Calculated properties

At the r²SCAN level, trigonal Y₂O₂S shows a hole effective mass in the ab plane of 0.80 m_0 and a mh* (∥ c) of 6.6 m_0.
At the HSE level, AsS₂ (P2₁) shows a calculated Eg of 2.06 eV.
According to r²SCAN, Rh5BeGa4 (P4/mmm) has a resistivity–mean free path product along the worst axis of 24.5 ×10⁻¹⁶ Ω m².
At the r²SCAN level, MgHfIrZn (F4̄3m) shows a density of states at the Fermi level with spin-orbit coupling of 0.52 per eV per atom and a cohesive energy with SOC of 4.44 eV per atom.
According to r2SCAN+rVV10, Cs₂SnS₁₄ (P2₁/c) has a calculated min. direct gap of 1.78 eV and a calculated electronic band gap Eg with SOC included of 1.78 eV. As measured, Cs2SnS14 (P21/c) has a band gap of 2.44 eV.
At the r2SCAN+rVV10 level, Rb₂LiSbCl₆ (Fm3̄m) shows an average net Bader charge per Rb atom of 0.89 e, an average net Bader charge per Li atom of 0.91 e, an average net Bader charge per Sb atom of 1.72 e and an average net Bader charge per Cl atom of -0.74 e.
According to HSE, C₇H₅NO₅Pb (P2₁/c) has a calculated min. direct gap of 3.81 eV, a calculated electronic band gap Eg with SOC included of 3.65 eV and a calculated lowest direct energy gap with spin–orbit effects of 3.77 eV.
At the HSE level, NaCaVO₄ (Cmcm) shows a calculated min. direct gap of 5.38 eV and a calculated electronic band gap Eg with SOC included of 5.38 eV.
According to r²SCAN, MgCrFe₂B₄ (Pmmm) has a magnetic moment per atom of 0.00 μ_B/atom.
At the r2SCAN+rVV10 level, KLiSrI₄ (P2₁/m) shows an enthalpy of formation of -1.69 eV per atom.
At the r2SCAN + SOC level, pure-silica ZSM-23 (SiO₂) (Pmmn) shows a r2SCAN Eg w/ SOC of 6.20 eV. When SiO2 (amorphous, fused silica) is measured, the band gap is 9.0 eV (298 K).
At the r²SCAN level, Cu2ZnHfS4 (I-42m) shows an average electron effective mass of 0.92 m_0.
According to r²SCAN, Ta₃GaN (Cmcm) has a bulk elastic modulus of 247 GPa.
At the r²SCAN level, Sc₃O₃(PO₄) (R3m) shows a bulk elastic modulus of 127 GPa.
According to r²SCAN, Y₄ScPd₅ (P4/mmm) has a shortest Sc–Pd bond length of 2.88 Å and a shortest Y–Pd bond length of 3.01 Å.
At the r²SCAN level, SrZrCu₄Al₂ (P6̄m2) shows a logarithmic volume derivative of the magnetic moment of 0.02 and a bulk modulus under hydrostatic loading of 72.6 GPa.
At the r²SCAN level, Rb₁₂Au₆O (R3̄) shows a ħω_p of 1.21 eV, a Fermi-surface rms average of vF of 1.86 ×10⁵ m/s, a ρλ of 69.1 ×10⁻¹⁶ Ω m², a minimum plasma frequency of 1.20 eV, a max. plasma freq. of 1.23 eV and an electrical resistivity times electron mean free path (ρ·λ) for transport along the best axis of 64.9 ×10⁻¹⁶ Ω m².
At the r2SCAN shifted to the HSE06 gap level, pekovite (SrSi₂B₂O₈) shows a direct-transition absorption onset at α = 1 × 10⁴ cm⁻¹ of 8.51 eV, a calculated absorption onset relative to the band gap of 1.06 eV, a direct-transition absorption onset at α = 10 × 10⁴ cm⁻¹ of 8.93 eV, a linear absorption coefficient (direct transitions, 589 nm) of 0.00 per μm and an ideal PCE at 0.5 μm absorber thickness (direct transitions only) of 0.0 %.
At the r²SCAN level, Co₂Zn₃Ga₇ (C2/c) shows a cobalt 3d density of states at the Fermi energy per eV per cobalt atom of 0.90, a zinc 3d density of states at the Fermi energy per eV per zinc atom of 0.007, a gallium 4s density of states at the Fermi energy per eV per gallium atom of 0.043 and a gallium 4p density of states at the Fermi energy per eV per gallium atom of 0.25.
According to r²SCAN, TaPt₉Sn₂ (P4/mmm) has a mean atomic volume of 16.1 Å^3/atom.
At the r²SCAN level, La₃Cu₂ (P4/mbm) shows an Im ε_inter at ħω = 3 eV of 7.3 and an Im ε_inter at ħω = 5 eV of 5.5.
According to r²SCAN, Y₂Ni₃RuAs₄ (P4̄m2) has a resistivity–mean free path product along the worst axis of 38.1 ×10⁻¹⁶ Ω m² and a charge-current spin polarization Pj of 15 %.
According to r²SCAN, Zr₃Co₂PtAl₃ (P6̄2m) has an enthalpy of formation of -0.71 eV per atom.
At the r2SCAN+rVV10 level, AcBrClF (R3m) shows a Vzz at the Cl nucleus of -0.64 ×10²¹ V/m², a Cl-site field-gradient asymmetry parameter of 0.00, a Cl quadrupolar coupling constant CQ (absolute value) of 1.27 MHz, a highest-frequency Cl NQR line of 0.635 MHz, a Vzz at the F nucleus of -3.75 ×10²¹ V/m² and a F-site field-gradient asymmetry parameter of 0.00.